Calculated properties

SrRh6Si4 in P-6m2 by DFT (r2SCAN) => volume-specific absorption cross-section σ_abs/V of a small sphere in H₂O (400–700 nm) 15 μm²/μm³, volume-specific absorption cross-section σ_abs/V of a small sphere in H₂O (700–1350 nm) 4.4 μm²/μm³